First-principles data

Crystal & Symmetry & Theory & Result \\
\hline
Ta$_3$VO$_{10}$ & P1 & DFT (r2SCAN) & density ρ 7.721 g/cc; average nearest-neighbor distance ⟨d$_{NN}$⟩ 1.842 Å; a-axis lattice constant 4.817 Å; cell parameter along the b axis 5.486 Å; unit-cell edge length c 6.727 Å; mean interatomic distance between tantalum and its 6 nearest neighbouring atoms 2.003 Å \\
Pd3AgO6 & Cmmm & DFT (r2SCAN) & density ρ 7.571 g/cc; average nearest-neighbor distance ⟨d$_{NN}$⟩ 2.018 Å; a-axis lattice constant 7.260 Å; cell parameter along the b axis 10.22 Å; unit-cell edge length c 3.093 Å; mean interatomic distance between palladium and its 4 nearest neighbouring atoms 1.997 Å \\
Au4In4Sn3Bi & Pm & DFT (r2SCAN) & density ρ 9.983 g/cc; average nearest-neighbor distance ⟨d$_{NN}$⟩ 2.795 Å; a-axis lattice constant 7.806 Å; cell parameter along the b axis 4.449 Å; unit-cell edge length c 9.064 Å; lattice parameter β (conventional cell) 106.7 ° \\
La$_3$Pt$_3$InGa$_2$ & Amm2 & DFT (r2SCAN) & density ρ 10.30 g/cc; average nearest-neighbor distance ⟨d$_{NN}$⟩ 2.845 Å; a-axis lattice constant 4.167 Å; cell parameter along the b axis 12.82 Å; unit-cell edge length c 7.583 Å; mean interatomic distance between gallium and its 12 nearest neighbouring atoms 3.131 Å \\